Calculated properties

Q: What does GGA-PBEsol give for Pd<sub>2</sub>Ta in Cmcm, #63 (+0.8% isotropic strain within the (001) plane)?
A: The maximum first-shell Ta–neighbour separation r<sub>max</sub> is 2.839 angstrom and the strain component in the direction normal to (001) is -0.765 %.

Task: estimate the GGA-PBEsol result for Ta2O5 in Cmmm.
Answer: maximum first-shell Ta–neighbour separation r<sub>max</sub> 2.196 angstrom

Task: estimate the r²SCAN result for PtTa in Pmma, #51 (under uniaxial strain of -2% in the [001] direction).
Answer: maximum first-shell Ta–neighbour separation r<sub>max</sub> 2.950 angstrom and avg. transverse strain ε<sub>T</sub> 0.573 %